Calculated properties

With TASK, we obtain for Sn2H3CPO3Cl2 (P-1) a computed excess of the least direct gap over the band gap in TASK of 0.09 eV.
With TASK, we obtain for GeS4Zn2 (I-4) a computed excess of the least direct gap over the band gap in TASK of 0.07 eV.
With TASK, we obtain for Cl3K2Na (P-3m1) a computed excess of the least direct gap over the band gap in TASK of 0.00 eV.
Calculations on O13Ti8 (R-3) with TASK yield a computed excess of the least direct gap over the band gap in TASK of 0.13 eV.
Calculations on Ag2S3Si (Cmc2_1) with TASK yield a computed excess of the least direct gap over the band gap in TASK of 0.40 eV.
With TASK, we obtain for Cu2LiS4Sb (I-42m) a computed excess of the least direct gap over the band gap in TASK of 0.00 eV.
Calculations on FO3TiY (C2/m) with TASK yield a computed excess of the least direct gap over the band gap in TASK of 0.10 eV.
With TASK, we obtain for Si2Se (Cmcm) a computed excess of the least direct gap over the band gap in TASK of 0.00 eV.